Compound	Space group	System	Functional	Remark	Result
low-cristobalite SiO2(101) (single-silanol coverage: 4.9 nm⁻²)	-	band of the antisymmetric Si-Cl stretch of Cl bonded to Si (2 modes per cell) at the reacting site after the step O-H* + Si(nPr)Cl3 → O-SiCl3* + C3H8, 1.6 nm² cell	DFT-PBEsol	such values missed their lab check in r2SCAN+rVV10; the product may have lower forms	intensity-weighted mean harmonic frequency 600 1/cm
bare W(110)	-	B atom (in BCl; bonded to Cl, and to 4 W of the surface) of reacted BCl3 (split into BCl (on W) and 2 × Cl (on W)), coverage 0.88 per nm²	RPBE ΔSCF on r2SCAN+rVV10 geometries	not checked against measurements; other products may be lower	XPS chemical shift of B 1s vs. B bonded to 3 Cl in BCl3(g) (adsorbate-free surface work function added) -6.63 eV
monoclinic Ga2O3	-	Ca_Ga defect, octahedral Ga site, charge -1, no free-carrier scattering, averaged over directions	PBEsol (partly with r2SCAN force constants) + T-matrix and Boltzmann transport	the same calculation in r2SCAN missed its lab check on dopants that give free carriers; the defect's scattering is probably a little low	lattice heat conductivity for 1 × 10¹⁷ defects per cubic centimetre at 300 K 17.0 W m⁻¹ K⁻¹; phonon thermal conductivity at 300 K and a defect density of 1 × 10¹⁸ cm⁻³ 16.9 W m⁻¹ K⁻¹; lattice thermal conductivity at 300 K for a defect concentration of 1 × 10¹⁹ cm⁻³ 16.7 W m⁻¹ K⁻¹; lattice contribution to the thermal conductivity at 300 K with 1 × 10²⁰ defects per cm³ 15.2 W m⁻¹ K⁻¹; phonon thermal conductivity at 300 K and a defect density of 1 × 10²¹ cm⁻³ 9.70 W m⁻¹ K⁻¹
amorphous HfO2 with 6.7 OH per nm²	-	reaction [C4H4N]* + HfCl4 → Cl* + [C4H4N]HfCl3 at a full inhibitor layer of pyrrole (bound by pyrrole + OH* → C4H4N* + H2O; 3.3 per nm²), 1.19 nm² cell, gas at 10 Pa	transition-state theory on optB88-vdW//r2SCAN+rVV10	not checked against measurements; in the adsorbed product the ligand only bridges to the surface; one patch of a glass that a learned potential made; other bonds change too; with estimated vibrations	Arrhenius activation energy of the gaseous product's desorption step, 250 °C 0.96 eV; log10 k in s⁻¹ for the product desorption step at 250 °C 10.0
Ag(100) surface carrying 9.0 adsorbed chlorine atoms per nm², with no termination before adsorption	-	removal of one surface atom as Ag(g), 1.33 nm² cell	RPBE//r2SCAN+rVV10	not checked against measurements; a rebuilt layer, which a real surface needn't reach; an upper bound	energy required for removal at the least strongly held site found, any ligands being taken from the surface 1.96 eV
hexagonal LaNi4B	P6/mmm, No. 191	r2SCAN structure	DFT-PBEsol	-	average carrier speed at the Fermi level 3.69 ×10⁵ m/s
Ru(0001) with one fcc-bound H atom per top-layer Ru atom	-	reacted ClF3 (split into ClF2 (on Ru) and F (on Ru)), coverage 0.99 per nm²	r2SCAN on r2SCAN+rVV10 geometries	other products may be lower	Φ (with adsorbate) 5.74 eV
W monomer on Mo(110) with a quarter of the first-layer atoms replaced by Al	-	-	DFT-PBEsol	the same calculation in r2SCAN+rVV10 missed its lab check on metal adatoms; the added element's arrangement is assumed	ΔE_ads from the free atom (negative = exothermic) -7.112 eV
non-crystalline In–Ga–Zn oxide with [In]:[Ga]:[Zn] = 2:1:1	-	O atom (bonded to 1 In, 1 Ga and 2 Zn; 2.62 Å from the defect) at an O vacancy (charge +2; the missing O was bonded to 2 In and 2 Ga; nearest metals In at 2.2 Å, In at 2.5 Å, Ga at 2.5 Å, Ga at 2.6 Å and In at 3.0 Å)	HSE06 on r2SCAN geometries	such values missed their lab check; a learned potential made the glass; includes a lasting rearrangement of the glass	¹⁷O quadrupolar coupling constant C_Q -3.21 MHz
tetragonal CuAl2	I4/mcm, No. 140	substitutional S (S_Al) in the off-centre configuration	LAK + defect scattering theory	not checked against measurements	average residual resistivity per at.% over crystal directions, dilute limit 12.2 μΩ cm per at.%
Mo2N(001) slab (β phase, Mo/N termination) with C6H6 adsorbed	-	-	r2SCAN+rVV10//rev-vdW-DF2	the same calculation in rev-vdW-DF2 missed its lab check on binding energies	Gibbs free energy change on adsorption (harmonic) at 200 °C and 10 Pa -1.63 eV; Gibbs free energy change on adsorption (harmonic) at 300 °C and 10 Pa -1.37 eV; Gibbs free energy change on adsorption (harmonic) at 400 °C and 10 Pa -1.11 eV
ionizing collision of an electron with a free TaF3Cl molecule producing TaF2Cl + F⁺ + 2e	-	-	r2SCAN-D4//ωB97X-D3(BJ)	not checked against measurements	thermodynamic threshold energy at 0 K 23.50 eV
the gas-phase dissociative ionization e⁻ + Ru(EtCp)Me(CO) → Ru(EtCp)(CO) + CH3⁺ + 2 e⁻	-	-	r2SCAN-D4//ωB97X-D3(BJ)	not checked against measurements	thermodynamic threshold energy at 0 K 12.55 eV
gas-phase dissociative electron attachment e⁻ + AsH(iPr) → As(iPr) + H⁻	-	-	PBE0-D3(BJ)//ωB97X-D3(BJ)	not checked against measurements	thermodynamic threshold energy at 0 K 2.27 eV
clean TiSi2(001) with the C54 structure	-	tetrakis(dimethylamido)hafnium adsorbed on a full inhibitor layer of 3-hexyne (bound by hexyne → C6H9* + H*; 2.6 per nm²), 1.57 nm² cell, gas at 10 Pa	transition-state theory on rev-vdW-DF2//r2SCAN+rVV10	not checked against measurements; the slab has a lower form; with estimated vibrations	log10 θeq of the intact molecule at 250 °C, neglecting reactions -10.9
a free-standing (10-10) film of 6 cation layers cut from wurtzite (P63mc) GaN	-	2×1 cell, with 2 NH3 taken up on each face per 33 Å² cell	one-shot HSE06 on r2SCAN+rVV10 orbitals and geometries	not checked against measurements; sensitive to the arrangement of H; the k-mesh can miss a band edge	ionization energy averaged over both surfaces 5.97 eV; electron affinity averaged over both surfaces 2.43 eV; theoretical electronic band gap (counting any surface states) 3.54 eV
O-vacancy defect near the interface between Al2O3 and GaN(0001)	-	1.1 Å into the amorphous Al2O3 from interface 1, the Ga face, (0001), of GaN against Al2O3, total charge +1, reaction: H in the O vacancy → the vacancy + H on a nearby anion	DFT-r2SCAN	one path at one site in one model; only H's modes are counted; not checked against measurements	ZPE correction to Ea,fwd with ordinary hydrogen (protium) -0.050 eV; zero-point energy contribution to the forward reaction barrier for deuterium -0.035 eV; zero-point energy correction to the reverse barrier for hydrogen -0.189 eV; zero-point vibrational energy correction to the reverse activation barrier, deuterium isotope -0.133 eV; zero-point vibrational energy (ZPVE) correction to the energy of reaction, with H 0.139 eV; ΔZPE of reaction for D 0.098 eV
the first transition state in the aqueous cleavage of the Sn-O bond of Sn(OH)3-OSn(OH)3 (a cluster model of SnO2) by H2O2 (keeping its O-O bond)	-	3 further explicit waters, etchant at 1 mol/L, a path on which the metal first binds the new group; at this point: Sn-O forms	B3LYP-D4/C-PCM	-	Sn–O(leaving group) distance 2.116 Å; abs(ν_imag) 76 1/cm; d(Sn–O) of the forming bond 3.379 Å; entering group–reaction centre–leaving group angle 84 °
decomposition of surface-bound CH3NCH2 to surface-bound CH3N and CH2 on silicon-terminated CoSi2(111)	-	-	rev-vdW-DF2	not checked against measurements	reaction energy E_rxn, non-interacting separate adsorbates 0.27 eV
tetragonal TiAl3	I4/mmm, No. 139	Li_Ti defect	PBEsol on r2SCAN geometries	not checked against measurements	defect formation energy of dissolved Li, chemical potentials fixed by bulk Li and bulk Ti 1.55 eV
β-Si3N4(0001) with 6.0 OH/nm² and 6.0 NH/nm²	-	reaction O-H* + HfCl4 → O-HfCl3* + HCl at a full inhibitor layer of bis(dimethylamino)dimethylsilane (bound by SiMe2(NMe2)2 + H* → SiC4H12N* + C2H7N; 2.0 per nm²), 1.50 nm² cell	r2SCAN+rVV10	the slab has a lower form	length of the reacting H–Cl bond in the transition-state structure 1.34 Å; length of the reacting Hf–O bond in the transition-state structure 2.07 Å; length of the reacting O–H bond in the transition-state structure 1.65 Å; length of the reacting Hf–Cl bond in the transition-state structure 2.63 Å
monoclinic InGaZnO4	P2/m, No. 10	(Al_Ga + V_O) complex, with its cations ordered, on the O site with 1 Ga + 3 In neighbours at a mean 2.15 Å, net spin 0 μB at charge +2 and 1 μB at charge +1	HISS	one charge is never the lowest (negative U); the pair isn't bound at some charges; from an extrapolated curve; such values missed their lab check	reorganization energy in charge state +1, from the optimized geometry of charge state +2 0.95 eV; mean number of phonons emitted (Huang–Rhys factor) on relaxing in charge state +1 from the charge +2 geometry 36
wurtzite AlN	-	Pd_Al defect, in its lowest form at each charge	DD-r2SCAN	not checked against measurements	minimum principal component of the elastic dipole tensor for q = 0 (positive = expansive) 9.4 eV; intermediate principal elastic dipole component, charge 0 (sign convention: positive = expansive) 9.4 eV; largest principal value of the elastic dipole tensor in charge state 0 (positive for lattice expansion) 10.1 eV
gaseous Hf(NH2)(NMe2)3	-	name: amidotris(dimethylamido)hafnium	ωB97M-V//ωB97X-D3(BJ)	the ion is at best metastable	Hf 5d character of the excess-electron orbital in the relaxed anion 42 %; Hf 6s character of the excess-electron orbital in the relaxed anion 24 %; N 2p character of the excess-electron orbital in the relaxed anion 5 %; share of the attached electron's orbital in the relaxed anion not accounted for by the isolated atoms' occupied shells 20 %; RMS orbital radius of the additional electron in the relaxed negative ion 2.5 Å
non-crystalline In–Ga–Zn oxide with [In]:[Ga]:[Zn] = 3:1:2	-	O atom (bonded to 2 In and 2 Zn at 1.93 to 2.22 Å), defect-free, quenched sample 2	DFT-r2SCAN	such values missed their lab check; a learned potential made the glass	¹⁷O quadrupolar coupling constant C_Q 3.45 MHz; EFG tensor asymmetry 0.31
a-Al2O3 with a surface OH coverage of 7.2 per nm²	-	trimethylaluminium adsorbed on a full inhibitor layer of bis(dimethylamino)dimethylsilane (bound by SiMe2(NMe2)2 + H* → SiC4H12N* + C2H7N; 1.8 per nm²), 1.11 nm² cell	HSE06-D3(BJ)//r2SCAN+rVV10	not checked against measurements; one patch of a glass that a learned potential made; the slab has a lower form	adsorption energy of the intact molecule, negative when bound -1.69 eV
non-crystalline In–Ga–Zn oxide with [In]:[Ga]:[Zn] = 1:3:2	-	Ga atom (bonded to 4 O at 1.84 to 1.86 Å), defect-free, quenched sample 4	LAK on r2SCAN geometries	such values missed their lab check; a learned potential made the glass	⁷¹Ga quadrupolar coupling constant C_Q 7.2 MHz
Si dangling bond (backed by two Ge and one O) with added Br near the interface of HfO2/SiO2 on Si0.75Ge0.25(001) strained to Si	-	0.4 Å into the Si0.75Ge0.25 from interface 4, the lower (001) face of Si0.75Ge0.25 against SiO2	DFT-r2SCAN	one site in one model; the site was built around H, so may be tight; a lower structure may be missing; not checked against measurements	ΔE_rxn for passivation at EF = (EC + EV)/2 of Si0.75Ge0.25 (molecular Br2 reservoir, negative = exothermic) -2.71 eV; passivation reaction energy (negative if exothermic) from HBr, releasing 1/2 H2 (Fermi level at mid-gap of Si0.75Ge0.25) -2.18 eV
cubic Al3Sc	Pm-3m, No. 221	I_i defect, I takes a site of Al and pushes that atom out, under 1 bar of I2, if no compound forms	r2SCAN+rVV10 on rescaled r2SCAN geometries	not checked against measurements; the small cell strains the interstitial, raising its energy	common logarithm of the equilibrium I-to-host atom ratio in solid solution at 100 °C -77.1; common logarithm of the equilibrium I-to-host atom ratio in solid solution at 400 °C -44.7; common logarithm of the equilibrium I-to-host atom ratio in solid solution at 800 °C -29.6
gas-phase reaction Al(CH3CH(CH3)O)(CH3)2 + SiH(NH2)3 → AlH(CH3)2 + Si(NH2)3(OCH(CH3)2)	-	second reactant: a molecular model of a hydride on nitride; surface modeled: silicon nitride	PW6B95-D3(BJ)//ωB97X-D3(BJ)	not checked against measurements	enthalpy of reaction at 298 K 23.1 kJ mol⁻¹
4H-SiC	P6_3mc, No. 186	Sc_C defect, 4H polytype, hexagonal (h) C site, charge +1, Sc relaxed off the site, like an interstitial beside a vacancy, no free-carrier scattering, 1e20 defects/cm³	r2SCAN + T-matrix and Boltzmann transport	this method missed its lab check on dopants that give free carriers; the defect's scattering is probably a little low	average phonon-defect scattering rate at 2 THz 0.46 ns⁻¹; average phonon-defect scattering rate at 3 THz 2.8 ns⁻¹; average phonon-defect scattering rate at 4 THz 12 ns⁻¹; average phonon-defect scattering rate at 6 THz 190 ns⁻¹; average phonon-defect scattering rate at 8 THz 250 ns⁻¹; average phonon-defect scattering rate at 12 THz 220 ns⁻¹
indium gallium oxide (amorphous, 1 In per 1 Ga)	-	O atom (bonded to 4 In; 3.09 Å from the defect) at an O vacancy holding one H (charge -1; as H on metal; the missing O was bonded to 3 In and 1 Ga; nearest metals In at 2.0 Å, Ga at 2.1 Å, In at 2.2 Å, In at 2.4 Å and Ga at 3.2 Å)	DFT-r2SCAN	such values missed their lab check; a learned potential made the glass; it may ionize in a larger cell; metals trap two of the electrons, and in HSE06 such forms are almost never as stable as charge +1	¹⁷O quadrupolar coupling constant C_Q 4.42 MHz; EFG tensor asymmetry 0.34